Calculated properties

With rVV10+SOC, we obtain for WIr2Co in Ama2 a density of states within about 0.2 eV of the Fermi level of 0.696 states/eV per atom, a largest spin moment on one atom of 0.516 μB and a largest orbital moment on one atom, in size of 0.026 μB.
With DFT-HSE06, we obtain for Rb$_{2}$CuAuI$_{6}$ (rubidium copper gold iodide) in I4/mmm, no. 139 a calculated smallest direct gap of 1.470 eV.
With DFT-PBEsol, we obtain for NaBa$_{2}$Fe$_{2}$N$_{3}$ (sodium barium iron nitride) in C2/c, no. 15 a net moment of 0.00 μB/atom.
With DFT-HSE06, we obtain for Al$_{5}$N$_{3}$PSb in R3m, no. 160 a density of states within about 0.2 eV of the Fermi level of 0.106 states/eV per atom.